crystal	symmetry	system	functional	remark	result
Ba2SnBi2	Immm	-	PBEsol	-	cell volume per atom 36.7 Å³/atom
SnGe11	C222	neutral Ge vacancy (VGe) (site 5 of 5), 24-atom host supercell	HSE06	-	mean density of states in a window of roughly ±0.4 eV centred on EF 0.159 states/eV per atom
tin selenide	-	Ga substitutional on Sn (GaSn) in a sheet, 1 out of 18	N12-SX	doubtful	cell spin magnetic moment 1 μ_B
HfFe4Ge6	I-42m	-	PET-OMat-S (machine-learned potential)	-	elastic stiffness constant C44 102.7 GPa; Poisson's ratio (Voigt–Reuss–Hill average) 0.261; polycrystalline longitudinal elastic wave velocity vl 5.568 km s⁻¹; polycrystalline transverse sound velocity 3.165 km s⁻¹; Debye temperature from elastic wave velocities 425.2 K